Calculated properties

Crystal; Symmetry; System; Theory; Curie point from linear-response theory [K]
rhombohedral NiCoO2; R-3m, no. 166; transition: Curie; r2SCAN linear response, Monte Carlo; 452